Calculations on a polar o-phase (Pca21) HfO2 (010) film with 6 layers of metal ions and vacuum on both sides (c as the polar axis, 1 surface oxygen exchanged one-for-one for NH on each side per 26 Å² cell) with HSE06 on r2SCAN+rVV10 geometries (remark: this method missed its lab check; sensitive to the arrangement of H; the k-mesh can miss a band edge) yield an ionisation energy (from the bulk band edge, mean of both faces) of 7.75 eV.
With r2SCAN+rVV10, we obtain for a T-phase (P42/nmc) ZrO2 (110) film with 6 layers of metal ions and vacuum on both sides (planes indexed in a 3.6 Å × 3.6 Å × 5.2 Å cell, no surface passivation, after in-plane cell relaxation, using pre-relaxation areas) (remark: the same calculation in HSE06 missed its lab check; the k-mesh can miss a band edge) an ionisation energy (from the bulk band edge, mean of both faces) of 8.19 eV.
With one-shot HSE06 on r2SCAN+rVV10 orbitals and geometries, we obtain for a free-standing (100)-cut slab of Pbca TiO2 (brookite) containing 10 layers of metal atoms (indices defined for lattice constants 9.2, 5.4, 5.1 Å, nothing adsorbed) (remark: not checked against measurements; the k-mesh can miss a band edge) an ionisation energy (mean of both faces) of 8.72 eV.
With one-shot HSE06 on r2SCAN+rVV10 orbitals and geometries, we obtain for a free-standing (001) film of 6 cation layers cut from tetragonal (P42/nmc) Hf0.5Zr0.5O2 (indexed on a 3.6 × 3.6 × 5.2 Å cell, Hf and Zr in alternate planes, at +3% biaxial strain, bare, held to its symmetry) (remark: not checked against measurements; keeps its phase only while its symmetry is held; the k-mesh can miss a band edge) an ionisation energy (mean of both faces) of 7.97 eV, an electron affinity (mean of both faces) of 2.88 eV and a theoretical band gap (counting any surface states) of 5.09 eV.